When a (001)-oriented PbFCl-type CaClF surface is calculated with r2SCAN, the ionization energy is 8.40 eV.